First-principles data

Mn5Si [No. 123] / r²SCAN / net spin moment: 0.00 μB/atom
La2N6PuSr3 [No. 12] / r²SCAN / net spin moment: 0.17 μB/atom
Mo2Te6V [No. 12] / r2SCAN+rVV10 / net spin moment: 0.00 μB/atom
1212-type Cu2O7Sr2TlY / r²SCAN / net spin moment: 0.00 μB/atom
KCuInCl6 [C2] / r2SCAN+U+rVV10 / net spin moment: 0.11 μB/atom
CaFeRhP2 [I-4m2] / r²SCAN / net spin moment: 0.00 μB/atom
brownmillerite AlMnO5Sr2 / r2SCAN+U / net spin moment: 0.00 μB/atom
La2MgAl [Imm2] / r²SCAN / net spin moment: 0.06 μB/atom
BaNi2Sn2O7 [I4/mmm] / r2SCAN+U / net spin moment: 0.00 μB/atom
InNi2S3 [No. 164] / r²SCAN / net spin moment: 0.00 μB/atom
Br6CuTcTl [No. 149] / r2SCAN+rVV10 / net spin moment: 0.00 μB/atom
AlNV2 [No. 194] / r²SCAN / net spin moment: 0.00 μB/atom
IrO7Sr3Ti [No. 107] / r²SCAN / net spin moment: 0.08 μB/atom
AlCo2Zn [No. 123] / r²SCAN / net spin moment: 0.00 μB/atom
MnCoRh6 [P4/mmm] / r²SCAN / net spin moment: 0.00 μB/atom
La8NS3Te3 [No. 166] / r2SCAN+rVV10 / net spin moment: 0.06 μB/atom
O12Sr4TaTi3 [No. 229] / r2SCAN+U / net spin moment: 0.05 μB/atom
CrV(PO4)2F2 [P-1] / r2SCAN+U / net spin moment: 0.21 μB/atom
CaCoLa2O6 [No. 2] / r2SCAN+U / net spin moment: 0.10 μB/atom
AgF5Tc [No. 15] / r²SCAN / net spin moment: 0.00 μB/atom
C2MoNp [No. 62] / r²SCAN / net spin moment: 0.00 μB/atom
FeIn2Pd8 [No. 71] / r²SCAN / net spin moment: 0.00 μB/atom
Pb3Fe2(PO4)4 [P21/c] / r2SCAN+U / net spin moment: 0.00 μB/atom
Ba3O7Os [No. 127] / r²SCAN / net spin moment: 0.00 μB/atom
Ba5F19Fe3 [No. 87] / r2SCAN+U / net spin moment: 0.00 μB/atom
Ba4O12Pt3Y [No. 12] / r²SCAN / net spin moment: 0.05 μB/atom
FeO7P2Sr [No. 14] / r2SCAN+U / net spin moment: 0.00 μB/atom
LaNiO3 [Imma] / r2SCAN+U / net spin moment: 0.20 μB/atom
BaCl8PaTl2 [No. 47] / r2SCAN+rVV10 / net spin moment: 0.00 μB/atom
Fe2O4Si [No. 148] / r2SCAN+U / net spin moment: 0.00 μB/atom
Ba3Ce2P6Pa [No. 12] / r2SCAN+rVV10 / net spin moment: 0.08 μB/atom
CaEuH2I2 [P4mm] / r2SCAN+rVV10 / net spin moment: 1.17 μB/atom